compound	functional	remark	energy of adsorption from the free atom (negative for stable adsorption) [eV]
single copper adatom on one pseudomorphic layer of Cu on Ru(0001)	PBEsol	the same calculation in r2SCAN+rVV10 missed its lab check on metal adatoms; the added element's arrangement is assumed	-3.189